| Compound | System | Theory | Remark | Result |
|---|---|---|---|---|
| InGaZnO₄ in the amorphous phase | O atom (bonded to 2 Ga and 1 Zn; 2.77 Å from the defect) at an O vacancy (charge 0; the missing O was bonded to 3 In and 1 Ga; nearest metals In at 1.7 Å, In at 2.2 Å, Ga at 2.2 Å, In at 2.3 Å and Ga at 3.5 Å) | DFT-r2SCAN | not checked against measurements; a learned potential made the glass; it may ionize in a larger cell; with the core hole its sign may differ | initial-state O 1s binding-energy shift (relative to its element's mean in the defect-free film) 0.12 eV; initial-state O 1s binding-energy shift (relative to the same atom without the defect) 0.44 eV |
| amorphous oxide of In and Ga in the atomic ratio 1:1 | O atom (neighbours Ga at 1.84 Å (which has 4 O), Ga at 1.85 Å (4 O), In at 2.10 Å (6 O)), melt-quench model no. 4, without defects | DFT-r2SCAN | not checked against measurements; a learned potential made the glass | initial-state O 1s binding-energy shift (relative to its element's mean in the defect-free film) 0.01 eV |
| amorphous 1:3:6 indium-gallium-zinc oxide | O atom (bonded to 4 Zn; 3.04 Å from the defect) at an O vacancy holding two H (charge +2; as one H on metal and a hydroxyl; the missing O was bonded to 1 In, 1 Ga and 2 Zn; nearest metals Ga at 1.9 Å, Zn at 2.0 Å, Zn at 2.2 Å, In at 3.1 Å and Ga at 3.5 Å) | DFT-r2SCAN | not checked against measurements; a learned potential made the glass; without the cell's charged background, about 0.2 eV higher per unit of positive charge; with the core hole its sign may differ | initial-state O 1s binding-energy shift (relative to its element's mean in the defect-free film) 0.17 eV; initial-state O 1s binding-energy shift (relative to the same atom without the defect) 0.20 eV |
| amorphous 3:1:1 indium-gallium-zinc oxide | O atom (bonded to 3 In; 3.08 Å from the defect) at an O vacancy (charge +2; the missing O was bonded to 3 In; nearest metals In at 2.1 Å, In at 2.2 Å, In at 2.3 Å, In at 3.2 Å and In at 3.3 Å) | DFT-r2SCAN | not checked against measurements; a learned potential made the glass; without the cell's charged background, about 0.2 eV higher per unit of positive charge; with the core hole its sign may differ | initial-state O 1s binding-energy shift (relative to its element's mean in the defect-free film) -0.01 eV; initial-state O 1s binding-energy shift (relative to the same atom without the defect) 0.38 eV |
| amorphous 2:1:1 indium-gallium-zinc oxide | O atom (bonded to 2 In and 2 Zn; 3.46 Å from the defect) at an O vacancy (charge 0; the missing O was bonded to 4 In; nearest metals In at 1.9 Å, In at 2.2 Å, In at 2.6 Å, In at 2.7 Å and Zn at 3.2 Å) | DFT-r2SCAN | not checked against measurements; a learned potential made the glass; with the core hole its sign may differ | initial-state O 1s binding-energy shift (relative to its element's mean in the defect-free film) -0.11 eV; initial-state O 1s binding-energy shift (relative to the same atom without the defect) -0.19 eV |
| amorphous oxide of In and Ga in the atomic ratio 2:1 | O atom (bonded to 3 In and 1 Ga; 3.07 Å from the defect) at an O vacancy (charge 0; the missing O was bonded to 1 In and 2 Ga; nearest metals Ga at 2.0 Å, In at 2.1 Å, Ga at 2.3 Å, In at 2.4 Å and In at 3.2 Å) | DFT-r2SCAN | not checked against measurements; a learned potential made the glass; with the core hole its sign may differ | initial-state O 1s binding-energy shift (relative to its element's mean in the defect-free film) 0.56 eV; initial-state O 1s binding-energy shift (relative to the same atom without the defect) 0.26 eV |
| amorphous 4:1:1 indium-gallium-zinc oxide | O atom (bonded to 3 In; 2.56 Å from the defect) at interstitial H (charge +1; as a hydroxyl; nearest metals In at 2.7 Å, In at 2.7 Å, In at 2.8 Å, In at 3.0 Å and In at 3.1 Å) | DFT-r2SCAN | not checked against measurements; a learned potential made the glass; the structure isn't a minimum in HSE06; includes a lasting rearrangement of the glass; without the cell's charged background, about 0.2 eV higher per unit of positive charge; with the core hole its sign may differ | initial-state O 1s binding-energy shift (relative to its element's mean in the defect-free film) -0.53 eV; initial-state O 1s binding-energy shift (relative to the same atom without the defect) -0.07 eV |
| amorphous 1:2:1 indium-gallium-zinc oxide | O atom (bonded to 1 Ga and 3 Zn; 3.90 Å from the defect) at an O vacancy (charge +2; the missing O was bonded to 1 In and 2 Ga; nearest metals In at 1.8 Å, Ga at 2.1 Å, Ga at 2.9 Å, Zn at 3.2 Å and Ga at 3.3 Å) | DFT-r2SCAN | not checked against measurements; a learned potential made the glass; without the cell's charged background, about 0.2 eV higher per unit of positive charge; with the core hole its sign may differ | initial-state O 1s binding-energy shift (relative to its element's mean in the defect-free film) 0.24 eV; initial-state O 1s binding-energy shift (relative to the same atom without the defect) 0.08 eV |